Computed values

Ga5Al2As7 [Imm2], neutral missing Ga atom (site 1 of 3), periodic cell with 28 atoms by DFT-HSE06 -> calculated energy gap between occupied and unoccupied states 0.000 eV
TiSiC2 [P3m1], (11-20) surface, 9.7 Å film by DFT-r2SCAN -> surface energy σ 2.0 J m⁻²